First-principles data

We ran r2SCAN on hexagonal perovskite Ba3CaRu2O9 and found that its in-plane (ab) electron effective mass is 2.4 m0. We ran r2SCAN on SrB2O4 (Cc) and found that its electron effective mass along [101] is 0.44 m0, its me*[010] is 0.58 m0 and its conduction-band effective mass at 7° from [10−1] is 0.72 m0. When BaAg2SiTe2S2 (C2) is calculated with r2SCAN+rVV10, the me*[010] is 0.43 m0, the effective electron mass along c* is 0.48 m0 and the me* along a is 0.64 m0. When La2Bi4O9 (C2) is calculated with r2SCAN, the me*[010] is 0.81 m0, the electron effective mass along [001] is 1.1 m0 and the conduction-band effective mass along the bc-plane normal is 30 m0. We ran r2SCAN on Ca2YNbO6 (Pc) and found that its effective mass of electrons at an angle of 15° to the normal of the ab plane is 2.4 m0, its me*[010] is 4.3 m0 and its electron mass 15° off the a-axis is 5.5 m0. When Ba2BS6 (P21/c) is calculated with r2SCAN+rVV10, the me*[010] is 1.9 m0, the electron mass 2° off the a-axis is 9.7 m0 and the effective mass of electrons at an angle of 2° to the normal of the ab plane is 22 m0. When ZnPdPt2O6 (Cmmm) is calculated with r2SCAN, the electron effective mass along [001] is 1.9 m0, the me*[010] is 3.0 m0 and the me* along a is 4.6 m0. When ScAlCO (R-3m) is calculated with r2SCAN, the in-plane (ab) electron effective mass is 0.39 m0 and the electron effective mass along [001] is 1.6 m0. When ScHSe (P-6m2) is calculated with r2SCAN, the in-plane (ab) electron effective mass is 0.69 m0 and the electron effective mass along [001] is 2.3 m0. We ran r2SCAN on silver pyrosilicate (Ag6Si2O7) (P2/c) and found that its electron mass 17° off the a-axis is 0.40 m0, its effective mass of electrons at an angle of 17° to the normal of the ab plane is 0.53 m0 and its me*[010] is 0.89 m0. We ran r2SCAN+rVV10 on Cs3CuBr5 (Ibam) and found that its electron effective mass along [001] is 17 m0 and its me* along a is 20 m0. When Na2In2B2P4O16(OH)2 (P21/c) is calculated with r2SCAN, the conduction-band effective mass at 12° from [10−1] is 0.56 m0, the me*[010] is 0.61 m0 and the conduction-band effective mass at 22° from [101] is 0.63 m0.